Computed values

Formula & Case & Theory & Remark & Interatomic distance between bonded C and H atoms [angstrom] & Interatomic distance between bonded C and N atoms [angstrom] & C–C bond length [angstrom] & Height along the surface normal, measured from the adsorbate-free slab's topmost heavy atom [angstrom] \\
\hline
non-crystalline SiO₂ carrying 4.1 OH per nm² of surface & C atom (in C6H16N, which has no bond to the surface; bonded to 2 H, N and C; one of 3 alike) of reacted NEt3 (turned into C6H16N (with H from the slab, with no bond to the surface)), 0.69 nm⁻² coverage & r2SCAN+rVV10 & one small patch, and a learned potential made the glass; the surface is metastable, as it has a lower form; other products may be lower & 1.09 & 1.50 & 1.51 & -1.3 \\